Computed values

compound & symmetry & system & method & remark & result \\
\hline
Nb$_2$WReSe$_8$ & Pmm2, #25 & substitutional Bi on the Re site, 1 out of 4 & r²SCAN+D3(BJ) & - & substitution energy 0.81 eV \\
CaLaAsSe & R3m, #160 & neutral Ca-site vacancy, 28-atom host supercell, chemical potentials taken from the elemental phases & DFT-HSE06 & doubtful: it includes the strain energy of another functional's geometry & formation energy 5.71 eV \\
Sc$_8$AgAu$_3$Hg$_2$Al$_2$ & Cm, #8 & - & HSE12 & - & density of states within about 0.4 eV of the Fermi level 0.454 states/eV per atom \\
Ca$_2$C$_2$At(0 1 0) & C2/c, #15 & 4.2 Å thin film & DFT-r2SCAN & - & surface energy 0.58 J/m² \\
Pd$_2$Al & I4/mmm, #139 & - & DFT (LDA) & doubtful: it includes the strain energy of another functional's geometry & formation energy -0.80 eV per atom \\
Ti5Si3O & P63/mcm & Zr substituting for Ti (8-fold site), 5% Zr & MS-B86bl & - & density of states within about 0.4 eV of the Fermi level 0.517 states/eV per atom \\
In3NAsSb & Cm & neutral In vacancy (site 2 of 3), 36-atom cell & DFT-HSE06 & - & density of states within about 0.4 eV of the Fermi level 0.096 states/eV per atom \\
Ba$_2$ZnSi$_3$ & Fmmm, #69 & neutral Si-site vacancy (site 1 of 2), 24 atoms per supercell & r²SCAN+SOC & - & density of states within about 0.4 eV of the Fermi level 0.491 states/eV per atom \\
CaW$_2$B$_6$ & Immm, #71 & neutral B-site vacancy (3-fold site), 27 atoms per supercell & r²SCAN+rVV10 & - & density of states within about 0.4 eV of the Fermi level 0.297 states/eV per atom \\
Ba$_2$ScTiO$_6$ & Fm$\bar{3}$m, #225 & neutral H at an interstitial site, 30 atoms per supercell & DFT-PBEsol & - & density of states within about 0.4 eV of the Fermi level 0.540 states/eV per atom; spin polarisation near the Fermi level -17.95 %; net spin moment of the cell 1.324 μB; largest spin moment on one atom 0.112 μB \\
NbP$_2$ (niobium diphosphide) & C2/m, #12 & (0 1 0) face, 4.9 Å thin film & PET-OMat-S (machine-learned potential) & - & surface energy 1.65 J/m² \\
cubic perovskite potassium vanadium trifluoride & - & neutral F-site vacancy, 40 atoms per supercell & DFT-HSE06 & not the ground state & computed widest gap near the Fermi level 2.143 eV; computed gap between filled and empty levels 2.143 eV; net spin moment of the cell 25 μB; largest spin moment on one atom 2.483 μB \\
CaPd$_2$Sn(0 0 1) & Pmmn, #59 & 10.6 Å thin film & DFT-r2SCAN & - & density of states within about 0.2 eV of the Fermi level 0.359 states/eV per atom \\
Sc$_5$SbTe$_4$ & I4/m, #87 & substitutional Se on the Te site, 1 out of 12 & DFT (LDA) & doubtful: it includes the strain energy of another functional's geometry & substitution energy -1.06 eV \\
SnPb$_3$Se$_2$Te$_2$ & Imm2, #44 & - & TPSSh & doubtful: it includes the strain energy of another functional's geometry & energy of mixing from Pb2SeTe and Sn2SeTe in the I41/amd structure 3.743 meV/atom \\
TiO (titanium monoxide) & Fm$\bar{3}$m, #225 & - & MS0 & - & density of states within about 0.4 eV of the Fermi level 0.639 states/eV per atom \\
Zr$_2$MoB$_6$(10$\bar{1}$0) & P6/mmm, #191 & 9.3 Å thin film & DFT-HSE06 & - & work function 4.20 eV \\
Ti4AlGeC2 & P-6m2 & - & DFT-r2SCAN & - & density of states within about 0.4 eV of the Fermi level 0.379 states/eV per atom \\
K2AgCuTe2 & #187 & Pb incorporated on the Ag sublattice (PbAg), site fraction 1/4 & HLE17 & doubtful: the moment doesn't fit the electron count, so bands are partly filled on this k-mesh & net spin moment of the cell 0.779 μB; largest spin moment on one atom 0.246 μB \\
AuSnSb2 & I-42d & - & BEEF-vdW & - & density of states within about 0.4 eV of the Fermi level 0.448 states/eV per atom \\
Hf$_3$CoGe$_2$(1 0 0) & Pnma, #62 & 10.5 Å thin film & DFT-r2SCAN & - & computed band gap 0.00 eV \\
SnGe$_8$Si$_3$ & P3m1, #156 & - & DFT-PBEsol & - & computed gap between filled and empty levels 0.000 eV \\
Hg$_4$SSe$_2$Te & P1, #1 & neutral Hg-site vacancy (next to 1 S, 1 Se and 2 Te), 32-atom host supercell, chemical potentials taken from the elemental phases & DFT-r2SCAN & - & formation energy 1.76 eV \\
Nb$_5$Si$_3$ (pentaniobium trisilicide) & Fmmm, #69 & substitutional Cr on the Si site (9-fold site), 1 out of 12 & rMS-RPBEl & doubtful: it includes the strain energy of another functional's geometry & substitution energy 3.42 eV \\
MgLaZnIn$_2$(1 0 0) & I$\bar{4}$m2, #119 & 4.5 Å thin film & r²SCAN+rVV10 & - & surface energy 1.06 J/m² \\
In3AlAs3Sb & Pm & neutral Al-on-In antisite (next to 4 As), 32-atom cell & DFT-PBEsol & - & computed gap between filled and empty levels 0.000 eV \\
CoNi$_{14}$Cu & Amm2, #38 & neutral Ni-site vacancy (site 2 of 7), 48 atoms per supercell & BEEF-vdW & - & density of states within about 0.4 eV of the Fermi level 1.435 states/eV per atom; spin polarisation near the Fermi level -68.51 %; net spin moment of the cell 29.39 μB; largest spin moment on one atom 1.760 μB \\
LaRhNiSnSb & Cmme, #67 & - & MS1 & - & density of states within about 0.4 eV of the Fermi level 0.550 states/eV per atom \\
In3GaP4 & R3m & Sb substituting for P (site 4 of 8), 1 in 24 & DFT-PBEsol & - & substitution energy 0.75 eV \\
GdV$_4$Mn$_3$O$_{12}$ & Im$\bar{3}$, #204 & - & DFT-PBEsol & - & density of states within about 0.4 eV of the Fermi level 0.777 states/eV per atom; spin polarisation near the Fermi level 2.19 %; largest spin moment on one atom 6.909 μB \\
MgAu$_3$Zn$_4$(0 1 0) & C2/m, #12 & 7.3 Å thin film & DFT-PBEsol & - & surface energy 1.19 J/m² \\
Ba$_2$Mg$_4$Sn$_3$Ge & C222, #21 & substitutional Ag on the Mg site (site 3 of 3), 1 out of 12 & DFT-HSE06 & - & density of states within about 0.4 eV of the Fermi level 0.256 states/eV per atom \\